DFT results

With HSE06, we obtain for BiFeO₄ in I4₁md, #109 an average DOS within approximately ±0.4 eV of the Fermi level of 0.025 states/eV per atom, a spin polarization near E_F of 92.67 % and a maximum spin magnetic moment on a single atom of 4.201 Bohr magnetons.

With rVV10, we obtain for tellurium substituting for selenium (TeSe) (site 8 of 8) in MoW₂TaSe₈ in Cm, #8 (3.12% Te substitution) an average DOS within approximately ±0.4 eV of the Fermi level of 0.301 states/eV per atom.